compound  space group  system  functional  result
orthorhombic AgFeSi₂  Pmn2₁  under an applied pressure of 6 GPa  DFT-PBE  electronic DOS in a window of about ±0.2 eV centered on the Fermi energy 0.220 states/eV per atom; spin polarization P close to the Fermi level 63.75 %; maximum atom-resolved spin moment 1.042 μ_B
trigonal Ge₂Ga₂Te₅  P-3m1  -  rev-vdW-DF2  electronic DOS in a window of about ±0.2 eV centered on the Fermi energy 0.393 states/eV per atom